DFT results

At the r2SCAN on HSE06 geometries level, Bi at a substitutional site in silicon (charge 0, spin 1/2, about Td symmetry, nucleus: Bi with 4 Si at 2.63 Å, part of the defect, 2.63 Å from the atom with the most spin) (remark: the cell is far too small for this state; the isotropic part lacks core polarization) shows an isotropic ²⁰⁹Bi hyperfine coupling a of 3253 MHz and an axial ²⁰⁹Bi hyperfine coupling b (A∥ = a + 2b) of 0.00 MHz.

According to DD-PBE0 on HSE06 geometries, a Bi atom occupying an Al lattice site in α-aluminum oxide (R-3c, #167) (charge +1, spin 1/2, about C3 symmetry, nucleus: Bi with 6 O at 2.08 to 2.22 Å, part of the defect and with the most spin) (remark: the isotropic part lacks core polarization) has an isotropic ²⁰⁹Bi hyperfine coupling a of 31509 MHz and an axial ²⁰⁹Bi hyperfine coupling b (A∥ = a + 2b) of 43.6 MHz.